Simulation summary

HSE06 gives a randomly substituted solid solution of Cu2ZnSn0.625Ge0.375S4 in I-4 a band gap to the lowest conduction band at (0.5, 0.5, 0) on the Brillouin zone boundary of 1.82 eV.
HSE06 predicts that a randomly substituted solid solution of Hf0.125Zr0.875SiO4 in I41/amd has a band gap to the lowest conduction band at (0.5, 0.5, 0) on the Brillouin zone boundary of 6.54 eV, a band gap from the valence band maximum to the conduction band edge near k = (0.3, 0.3, 0.37) of 6.54 eV and a band gap from the valence band maximum to the conduction band edge near k = (0, 0, 0.16) of 6.75 eV.
HSE06 predicts that a random alloy of ZrSe2.25S0.75 in P21/m has a band gap to the lowest conduction band at (0.5, 0, −0.5) on the Brillouin zone boundary of 1.36 eV and a band gap to the lowest conduction band at (0, 0, 0.5) on the Brillouin zone boundary of 1.44 eV.
HSE06 gives a random alloy of Ga0.889In0.111Sb in F-43m a band gap from the valence band maximum to the conduction band edge at L of 1.02 eV.